{"compound": "N interstitial at the asymmetric Σ75 (3 -4 0)/(2 -11 10) grain boundary in bcc Mo (52.2°)", "system": "site 18 of 147, sorted from most to least stable with an ML potential, 0.67 solute atoms nm⁻²", "method": "RPBE", "remark": "not checked against measurements", "solute energy relative to that at its most favourable site in bulk Mo (negative values indicate a segregation tendency) [eV]": -1.42}